Simulation summary

MnFe11Ir4 in Pm-3m by DFT-PBEsol -> magnetic moment 2.18 μB/atom